low-cristobalite SiO2 (101) facet terminated by single silanols at 4.9/nm², N atom (in C10H29N4Ta; bonded to C and Ta) of reacted Ta(NtBu)(NMe2)3 (turned into C10H29N4Ta (with H2 from the slab, on O)), coverage 0.61 × 10¹⁴ cm⁻²; PBEsol ΔSCF on r²SCAN+rVV10 geometries (remark: its lab check passed, but had no case like this; other products may be lower); core-level N 1s binding energy (from the vacuum level of the adsorbate-free surface, calibrated to one measured line) 403.00 eV
β-Si3N4(0001) (6.0 NH2/nm², 6.0 NH/nm²), N atom (in C10H24N3W; bonded to 2 C and W) of the adsorbed product of the step N-H* + W(NtBu)2(NMe2)2 → N-W(NtBu)2(NMe2)* + HNMe2, coverage 0.67 × 10¹⁴ cm⁻²; HSE06 ΔSCF on r²SCAN+rVV10 geometries (remark: its lab check passed, but had no case like this; the product may have lower forms); core-level N 1s binding energy (from the vacuum level of the adsorbate-free surface, calibrated to one measured line) 402.59 eV; core-level N 1s binding-energy shift (relative to the substrate's own line) 2.15 eV